Crystal; Space group; Method; Result; observed
iron gallium germanide (Fe47GaGe16); #139; r²SCAN; "theoretical density 8.09 g cm⁻³; E_hull (compound itself excluded from the hull) 13 meV per atom; crystal binding energy relative to isolated atoms 4.50 eV atom⁻¹; density of states at the Fermi energy 0.41 per eV per atom"; -
Ta4Mo3Fe; Pmmm; r²SCAN; "maximum local magnetic moment 1.63 μB; magnetisation μ0M 0.00 T; spin polarization ratio at the Fermi energy (absolute value) 0.00 %; energy of the lowest non-ferromagnetic order relative to the ferromagnetic state -21 meV per magnetic atom"; -
mercury indium selenide (Hg5In2Se8); #119; r²SCAN+rVV10; "theoretical density 7.23 g cm⁻³; E_hull (compound itself excluded from the hull) 9 meV per atom; crystal binding energy relative to isolated atoms 2.42 eV atom⁻¹"; Hg5In2Se8 (cubic): density = 7.3918 g/cm³ (from X-ray lattice parameters)
Sn4(CO3)Cl6·H2O; #11; r²SCAN+rVV10; cell volume per atom 19.0 Å^3/atom; -